## clean Pd(110), recoil ejection of Pd from the surface, single trajectory, 5.061 eV recoil of the topmost Pd atom along the outward surface normal, 7 Pd–Pd bonds to the substrate, cell area 0.86 nm², T = 0 K
r2SCAN molecular dynamics results
greatest force pulling the Pd back: 1.84 eV/Å
rise of the Pd at the greatest force: 0.87 Å
angle of its flight from the normal (as the Pd comes clear): 0 degrees
kinetic energy of its lateral motion (as the Pd comes clear): 0.00 eV
kinetic energy of the slab (as the Pd comes clear): 0.18 eV
largest displacement in the slab (as the Pd comes clear): 0.17 Å